Calculated properties

Q: What does r²SCAN give for BiO2Zr2 [I4/mmm, tetragonal]?
A: The DOS within ~0.4 eV of E_F is 0.293 states/eV per atom.